DFT results

| Crystal | Theory | Remark | Result |
|---|---|---|---|
| amorphous Sn–Ga–In–O (24.9 at.% Sn, 5.3 at.% Ga, 4.9 at.% In and 65 at.% O) | r2SCAN+rVV10 | a learned potential made the glass | phonon heat capacity Cv(100 K) in the harmonic approximation 0.158 J/(g K); phonon heat capacity Cv(150 K) in the harmonic approximation 0.238 J/(g K); phonon heat capacity Cv(200 K) in the harmonic approximation 0.300 J/(g K); phonon heat capacity Cv(250 K) in the harmonic approximation 0.348 J/(g K); phonon heat capacity Cv(300 K) in the harmonic approximation 0.382 J/(g K); phonon heat capacity Cv(400 K) in the harmonic approximation 0.426 J/(g K) |
| amorphous Ti–La–Zr–O (28.8 at.% Ti, 3.4 at.% La, 1.7 at.% Zr and 66.1 at.% O) | r2SCAN+rVV10 | a learned potential made the glass | glass-limit thermal conductivity at 300 K from Cahill's formula 1.2 W/m·K; κ_min (Cahill-Pohl, high-T limit) 1.4 W/m·K; P-wave velocity VP 6.40 km s⁻¹; transverse sound velocity 3.33 km s⁻¹ |